Calculated properties

Q: What does r²SCAN give for Zr₄Mn₃Fe₃Ni₂ (space group P6₃/mmc)?
A: The bulk modulus is 118 GPa.

Q: What does r²SCAN give for Hf2Ta6C6N3 (space group C2/m)?
A: The net moment is 0.00 μB/atom.

Q: What does r²SCAN give for CaMg4O5 (space group C2/m)?
A: The bulk modulus is 149 GPa.

Task: estimate the r²SCAN result for Ta₂MoN₃ (space group P-62m).
Answer: shear modulus 204 GPa and Young's modulus 514 GPa

Task: estimate the r2SCAN+rVV10 result for the (001) KBaRh₃PtBi₄ surface (space group P-1).
Answer: surface energy 0.83 J/m2

Task: estimate the r²SCAN result for Pt₆InGa₅ (space group P-62m).
Answer: density 13.03 g/cm³, energy above competing phases 12 meV/atom, cohesive energy 4.91 eV/atom and states at Fermi level 0.23 per eV per atom

Task: estimate the r2SCAN+rVV10 result for the (102) HgNb₇S₁₆ surface (space group P2/c).
Answer: work function 5.92 eV

Q: What does r2SCAN+rVV10 give for digallium tritelluride (Ga₂Te₃) (space group Cc) (remark: another defect is cheaper)?
A: The energy of the cheapest swap of two unlike atoms is 2.41 eV.

Task: estimate the r²SCAN result for the (111) surface of dinickel boride (Ni₂B) (space group Fm-3m) (remark: on (111), next to Ni).
Answer: barrier to splitting gaseous CH4 in r2SCAN 1.38 eV, barrier to splitting adsorbed CH4 in r2SCAN 1.47 eV and transition-state energy for splitting CH4 in r2SCAN 1.38 eV

Q: What does r²SCAN give for CrPt₂ (space group I4/mmm)?
A: The net moment is 0.00 μB/atom.

Q: What does r²SCAN give for vanadium monoxide (VO) (space group Pm-3m)?
A: The largest atomic moment is 0.63 μB, the magnetisation is 0.05 T, the size of the spin polarisation at Fermi level is 15 % and the lead of parallel spins over the best other order is -7.7 meV per magnetic atom.

Q: What does r²SCAN give for MgTi₄C₂N₃ (space group P6₃/mmc)?
A: The density is 4.68 g/cm³, the energy above competing phases is 76 meV/atom and the states at Fermi level is 0.24 per eV per atom.

Q: What does r²SCAN give for MnCo (space group P4/mmm)?
A: The computed band gap is 0.00 eV.

Task: estimate the r2SCAN+rVV10 result for Mg2SiS4 (space group Fd-3m).
Answer: net moment 0.00 μB/atom

Task: estimate the r²SCAN result for Hf₂NbWC₄ (space group R-3m).
Answer: bulk modulus 300 GPa

Task: estimate the HSE06 result for lead(II,IV) oxide (Pb₃O₄) (space group P2₁/c).
Answer: computed least direct gap 2.99 eV

Task: estimate the r2SCANh result for Zn₁₆SbP₇N₂₄ (space group Pm).
Answer: volume 10.7 Å³/atom

Q: What does r2SCAN+rVV10 give for Ti₃Al₂N₂ (space group R-3m)?
A: The bulk modulus is 167 GPa.

Task: estimate the r²SCAN result for CsSrRu₄As₄ (space group P4/nmm).
Answer: net moment 0.00 μB/atom

Q: What does r2SCAN+rVV10 give for MgZnGa₂Al₂Te₂Se₆ (space group C2)?
A: The density is 4.61 g/cm³, the energy above competing phases is 30 meV/atom and the cohesive energy is 3.58 eV/atom.

Q: What does r2SCAN+rVV10 give for LaBiO (space group P4/nmm)?
A: The energy of formation is -2.44 eV/atom.

Task: estimate the HSEsol result for Mg₆Cd₆Sn₁₂P₂₃H (space group P1).
Answer: energy of formation -0.22 eV/atom

Experimentally, ZrO2 (monoclinic, P21/c) has a mean surface energy of 1.9 J/m² (surface enthalpy, derived from experimental data).
Task: estimate the r²SCAN result for the (11-20) surface of zirconium dioxide (ZrO₂) (space group R-3).
Answer: surface energy 0.91 J/m2

Task: estimate the r²SCAN result for PbCd₃Si₂O₉ (space group P2₁/c).
Answer: density 6.46 g/cm³, energy above competing phases 20 meV/atom and cohesive energy 4.66 eV/atom